First-principles data

formula, symmetry, case, experiment, method, result
TbTlSe2, #166, -, -, r²SCAN+rVV10, modulus of elasticity in shear 27 GPa; elastic modulus 68 GPa
BaCaLa2O2F6, P4mm, -, -, "PBEsol, quasi-harmonic to first order", "PBEsol coefficient of linear thermal expansion (CLTE) at room temperature, averaged over the three axes 18.2 ppm/K; GGA-PBEsol mean Grüneisen coefficient at room temperature 2.10; PBEsol temperature derivative of pressure at constant volume at room temperature 4.85 MPa/K; PBEsol linear CTE along a at room temperature 19.1 ppm/K; CTE along b at room temperature (PBEsol) 19.1 ppm/K; PBEsol linear thermal expansion coefficient along the c axis at room temperature 16.4 ppm/K"
BeGa2O4, I-42d, -, -, HISS, theoretical bandgap energy Eg from HISS 5.87 eV; offset of the lowest direct gap above the band gap calculated with HISS 0.00 eV
Ni6CrO8, Cmmm, -, -, r²SCAN+U+rVV10, mean atomic volume 9.5 Å³ per atom
IrTa(010), #63, -, -, DFT (r2SCAN), E_vac − EF 4.81 eV
Mg2CdV2O8, Cmce, -, -, DFT (r2SCAN), density ρ 4.24 g/cm^3; formation energy ΔEcp relative to the most competing phases 11 meV/atom; cohesive energy (E_coh) 5.37 eV/atom
CaSiTeO6, #149, temperature: 300, -, Boltzmann equation in the hybrid HSE06, "κl,avg (HSE06, T = 300 K) 13.7 W m-1 K-1; HSE06-BTE phonon thermal conductivity at room temperature, minimised over all directions 5.85 W m-1 K-1; ratio of largest to smallest principal lattice thermal conductivity at room temperature from the phonon Boltzmann equation at the HSE06 level 3.01; mean relative phonon linewidth at room temperature (BTE, HSE06) 0.85 %; off-diagonal share of the lattice thermal conductivity at room temperature in an HSE06 BTE calculation 1.12 %"
wurtzite BeO, P63mc, -, "density = 3 g/cm³ (alpha, hexagonal), cohesive energy = 6.07 eV per atom (hexagonal, atomization enthalpy at 298 K, thermochemical cycle)", r²SCAN+rVV10, density ρ 3.04 g/cm^3; formation energy ΔEcp relative to the most competing phases -2988 meV/atom; cohesive energy (E_coh) 6.39 eV/atom
Na3W2O7, Cmc21, -, -, DFT (PBEsol), magnetic moment per atom 0.00 μ_B/atom
Pb3Nb4Te, #129, -, -, r²SCAN+rVV10, density ρ 9.67 g/cm^3; formation energy ΔEcp relative to the most competing phases 30 meV/atom; cohesive energy (E_coh) 4.94 eV/atom; N(EF) 0.72 per eV per atom
SrMg3Ga2, P6/mmm, -, -, DFT (r2SCAN), E_form -0.23 eV/atom
Ti2MoC2N, P21/m, -, -, DFT (r2SCAN), magnetic moment per atom 0.00 μ_B/atom